First-principles data

Formula & Space group & Theory & Result \\
\hline
Ta₅MoSi₈ & Amm2 & r2SCAN meta-GGA & average bond length from Ta to its 10 closest atoms 2.729 angstrom \\
Ta₅Nb₃Si₆ & Amm2 & r2SCAN meta-GGA & average bond length from Ta to its 10 closest atoms 2.782 angstrom \\
TaMoRu₂Ni₂Si₆ & Cm & r2SCAN meta-GGA & average bond length from Ta to its 10 closest atoms 2.669 angstrom; average bond length from Mo to its 10 closest atoms 2.649 angstrom \\